r2SCAN meta-GGA gives Ca4Hg3Sb (#229) a density of 6.77 g/cm³, an energy above competing phases of 32 meV/atom, a cohesive energy of 2.28 eV/atom and a states at Fermi level of 0.76 per eV per atom. r2SCAN meta-GGA gives Cs16BrF15 (#225) a density of 5.09 g/cm³, an energy above competing phases of 95 meV/atom and a cohesive energy of 3.49 eV/atom. r2SCAN meta-GGA gives Ni3Zn (I4/mmm) a density of 9.09 g/cm³, an energy above competing phases of 20 meV/atom, a cohesive energy of 3.96 eV/atom and a states at Fermi level of 0.78 per eV per atom. r2SCAN meta-GGA predicts that ZnBeS2 (I-42d) has a density of 3.42 g/cm³, an energy above competing phases of 13 meV/atom and a cohesive energy of 3.88 eV/atom. r2SCAN meta-GGA predicts that NaMgBO3 (#12) has a density of 2.97 g/cm³ and a cohesive energy of 5.54 eV/atom. r2SCAN meta-GGA gives Sr3MgGeN4 (Pnna) a density of 4.68 g/cm³, an energy above competing phases of -23 meV/atom and a cohesive energy of 4.20 eV/atom. vdW-DF3-opt2 gives TaTeS (P21/m) a density of 8.27 g/cm³, an energy above competing phases of 57 meV/atom and a states at Fermi level of 0.48 per eV per atom. r2SCAN meta-GGA predicts that Lu3InN2 (#194) has a density of 10.74 g/cm³, an energy above competing phases of 24 meV/atom, a cohesive energy of 5.68 eV/atom and a states at Fermi level of 0.29 per eV per atom.